When MgTiRhIn (space group F-43m, No. 216) is calculated with r2SCAN, the bulk modulus is 130 GPa. When Ag2TaAsO6 (space group P-1) is calculated with PBEsol, the bulk modulus is 65 GPa. When SrAuZnGa (space group R3m, No. 160) is calculated with HSE06, the bulk modulus is 51 GPa. When Pb5CdSe3Te3 (space group P3m1) is calculated with PBEsol, the bulk modulus is 51 GPa. We ran HSE06 on LuIn$_{2}$AuO$_{6}$ (space group P-1, No. 2) and found that its bulk modulus is 116 GPa. We ran PBEsol on Sc$_{3}$SiO (space group P4/mbm, No. 127) and found that its bulk modulus is 121 GPa. When wurtzite InP is calculated with PBEsol, the bulk modulus is 67 GPa. Measurements on InP (cubic, F-43m) find a bulk modulus of 71 GPa. We ran PET-OMat-S (machine-learned potential) on AgNaCu$_{2}$Se$_{2}$ (space group P-3m1, No. 164) and found that its bulk modulus is 45 GPa.